Simulation summary

When an O atom (bonded to H and C; donating an H bond to O) of intact adsorbed hexafluoroacetylacetone (enol) on a-Al2O3 (7.2 OH/nm²) (adsorption density 0.90 nm⁻²) is calculated with HSE06 ΔSCF on r²SCAN+rVV10 geometries (remark: its lab check passed, but had no case like this; one small patch, and a learned potential made the glass; the surface is metastable, as it has a lower form), the binding energy E_b of the oxygen 1s level with respect to the vacuum level of the surface without adsorbates (calibrated to one measured line) is 538.94 eV and the binding energy offset of the oxygen 1s photoemission peak from the substrate's own peak is 2.95 eV.
When an O atom (bonded to Mo; one of 2 alike) of intact adsorbed MoO2Cl2 on Si(100)-(2×1), with one NH2 and one H on each dimer, and every NH2 on the same side of the row (coverage 0.85 per nm²) is calculated with HSE06 ΔSCF on r²SCAN+rVV10 geometries (remark: its lab check passed, but had no case like this; at best metastable, as a reacted form is lower; less sure, as electrons probably drifted into a level that the hole pulls down), the binding energy E_b of the oxygen 1s level with respect to the vacuum level of the surface without adsorbates (calibrated to one measured line) is 534.79 eV.
When a surface O atom (bonded to H and Si, and to In of the adsorbate; donating an H bond to O; 0.2 Å below the adsorbate-free surface's top heavy atom) beside intact adsorbed InMe3 on α-quartz SiO2(0001) with 9.7 geminal silanols per nm² (coverage 0.70 per nm²) is calculated with HSE06 ΔSCF on r²SCAN+rVV10 geometries (remark: its lab check passed, but had no case like this), the binding energy E_b of the oxygen 1s level with respect to the vacuum level of the surface without adsorbates (calibrated to one measured line) is 538.23 eV and the binding energy offset of the oxygen 1s photoemission peak from the substrate's own peak is 0.25 eV.
We ran PBEsol ΔSCF on r²SCAN+rVV10 geometries on an O atom (bonded to C, and to Mg of the surface; one of 2 alike) of intact adsorbed CO2 on bare, unpassivated (100) MgO (adsorption density 0.71 nm⁻²) and found that its binding energy E_b of the oxygen 1s level with respect to the vacuum level of the surface without adsorbates (calibrated to one measured line) is 536.17 eV and its binding energy offset of the oxygen 1s photoemission peak from the substrate's own peak is 2.13 eV.
When a surface O atom (bonded to 3 Hf, and to Hf of the adsorbate; 3.6 Å below the adsorbate-free surface's top heavy atom; one of 2 alike) beside intact adsorbed Hf(OMe)4 on a-HfO2 (6.7 OH/nm²) (adsorption density 0.84 nm⁻²) is calculated with HSE06 ΔSCF on r²SCAN+rVV10 geometries (remark: its lab check passed, but had no case like this; one small patch, and a learned potential made the glass), the binding energy E_b of the oxygen 1s level with respect to the vacuum level of the surface without adsorbates (calibrated to one measured line) is 534.77 eV and the binding energy offset of the oxygen 1s photoemission peak from the substrate's own peak is 0.42 eV.
When a surface O atom (bonded to 2 Ga and In, and to Zn of the adsorbate; 2.4 Å below the adsorbate-free surface's top heavy atom) beside intact adsorbed ZnCl2 on amorphous InGaZnO4 with 6.9 OH per nm² (coverage 0.86 per nm²) is calculated with r²SCAN ΔSCF on r²SCAN+rVV10 geometries (remark: its lab check passed, but had no case like this; one small patch, and a learned potential made the glass; the surface is metastable, as it has a lower form; a bond of the surface opens), the binding energy E_b of the oxygen 1s level with respect to the vacuum level of the surface without adsorbates (calibrated to one measured line) is 535.99 eV, the binding energy offset of the oxygen 1s photoemission peak from the substrate's own peak is 1.45 eV, the O 1s XPS shift due to initial-state effects, measured from the substrate's own peak is 1.34 eV and the ΔBE_final(O 1s) vs. substrate peak is 0.11 eV.
When an O atom (bonded to 3 Ru of the surface) of adsorbed atomic O on Ru(0001), with a full layer of H in fcc hollows (coverage 0.99 per nm²) is calculated with RPBE ΔSCF on r²SCAN+rVV10 geometries (remark: at best metastable, as a reacted form is lower; a bond of the surface opens), the O 1s core-electron binding energy (CEBE) from E_F on a scale anchored to one measured line is 530.09 eV.
We ran PBEsol ΔSCF on r²SCAN geometries on an O atom (bonded to 4 Hf at 2.07 to 2.33 Å; 4.1 Å into the monoclinic HfO2(010) from the electrode's outer plane) in a stack of monoclinic HfO2(010) between Pt(111) electrodes (remark: atoms' shifts narrowly missed their lab check; one small model of the interface; the oxide's binding energies are probably too high) and found that its BE(O 1s) from the Fermi level after calibration against a single measured line is 530.65 eV.
When a surface O atom (bonded to 2 Zr, and to Hf of the adsorbate; 0.3 Å below the adsorbate-free surface's top heavy atom) beside the adsorbed product of the step O-H* + HfCl4 → O-HfCl3* + HCl on hydroxylated (001) surface of monoclinic ZrO2 with 7.5 bridging OH groups per nm² (adsorption density 0.93 nm⁻²) is calculated with HSE06 ΔSCF on r²SCAN+rVV10 geometries (remark: its lab check passed, but had no case like this; the product may have lower forms), the binding energy E_b of the oxygen 1s level with respect to the vacuum level of the surface without adsorbates (calibrated to one measured line) is 535.32 eV and the binding energy offset of the oxygen 1s photoemission peak from the substrate's own peak is 0.28 eV.
When an O atom (bonded to C, and to Si of the surface) of intact adsorbed EtCOOH on CoSi2(111) without adsorbates, its outer trilayer consisting of one Co plane between two Si planes (adsorption density 0.91 nm⁻²) is calculated with RPBE ΔSCF on r²SCAN+rVV10 geometries (remark: its lab check passed, but had no case like this; at best metastable, as a reacted form is lower), the O 1s core-electron binding energy (CEBE) from E_F on a scale anchored to one measured line is 532.99 eV.
We ran r²SCAN ΔSCF on an O atom (bonded to 2 Si at 1.60 to 1.63 Å with an angle of 135°; 3.6 Å into the amorphous SiO2 from the electrode's outer plane) in a stack of amorphous SiO2 film with TiN(001) top and bottom electrodes and 1.7 × 10¹⁴ cm⁻² of extra oxygen (remark: atoms' shifts narrowly missed their lab check; one small model of the interface; the oxide's binding energies are probably too high) and found that its BE(O 1s) from the Fermi level after calibration against a single measured line is 532.97 eV.
When an O atom (bonded to C, and to Ir of the surface) of intact adsorbed acetic acid on bare Ir(111) (coverage 0.98 per nm²) is calculated with RPBE ΔSCF on r²SCAN+rVV10 geometries, the O 1s core-electron binding energy (CEBE) from E_F on a scale anchored to one measured line is 532.06 eV.
When an O atom (in HO2; bonded to H and O, and to Ti of the surface) of reacted O2 (turned into HO2 (with H from the slab, on Ti)) on TiN(111), with a full layer of O in the places of the next N, and H on one O in three (coverage 1.08 per nm²) is calculated with r²SCAN ΔSCF on r²SCAN+rVV10 geometries (remark: its lab check passed, but had no case like this; an idealized termination; other products may be lower), the O 1s core-electron binding energy (CEBE) from E_F on a scale anchored to one measured line is 533.34 eV.
When an O atom (in CO; bonded to C) of reacted W(CO)6 (split into C5O5W (on Al and Ni) and CO (on Ni)) on bare, unpassivated (110) NiAl (adsorption density 1.08 nm⁻²) is calculated with RPBE ΔSCF on r²SCAN+rVV10 geometries (remark: its lab check passed, but had no case like this; other products may be lower), the O 1s core-electron binding energy (CEBE) from E_F on a scale anchored to one measured line is 532.27 eV.
When the mean line of the regular O atoms inside the amorphous InGa3Zn2O8 in a stack of amorphous HfO2 on amorphous InGa3Zn2O8 is calculated with HSE06 ΔSCF (remark: one small model of the interface), the binding energy (BE) of oxygen 1s electrons referred to the top of the valence band of amorphous InGa3Zn2O8, calibrated using one measured line is 528.02 eV.
When an O atom (in C6H5CoO; bonded to C, and to W of the surface) of the adsorbed product of the step CoCp(CO)2 → Co(C5H5)(CO)* + CO* on bare W(110) (coverage 0.88 per nm²) is calculated with r²SCAN ΔSCF on r²SCAN+rVV10 geometries (remark: its lab check passed, but had no case like this; the product may have lower forms), the O 1s core-electron binding energy (CEBE) from E_F on a scale anchored to one measured line is 530.66 eV.
When an O atom (in ClMoO2; bonded to Mo, and to Al of the surface) of reacted MoO2Cl2 (split into ClMoO2 (on Al and N) and Cl (on Al)) on bare AlN(10-10) (coverage 1.08 per nm²) is calculated with HSE06 ΔSCF on r²SCAN+rVV10 geometries (remark: its lab check passed, but had no case like this; other products may be lower), the binding energy E_b of the oxygen 1s level with respect to the vacuum level of the surface without adsorbates (calibrated to one measured line) is 535.15 eV.